Within LAK ΔSCF on r2SCAN geometries, a Ga atom (neighbours O at 1.85, 1.85, 1.85 and 1.87 Å; nearest metal Zn at 3.10 Å; 3.13 Å from the defect) at interstitial H (charge +1; as a hydroxyl; nearest metals Ga at 2.4 Å, Zn at 2.6 Å, In at 3.0 Å, Ga at 3.1 Å and Zn at 3.3 Å) in amorphous In-Ga-Zn oxide (In:Ga:Zn = 1:3:2) (remark: not checked against measurements; a learned potential made the glass; without the cell's charged background, about 0.2 eV higher per unit of positive charge) is found to have a Ga 2p XPS binding energy shift vs. the mean over Ga atoms in the defect-free film of 0.37 eV.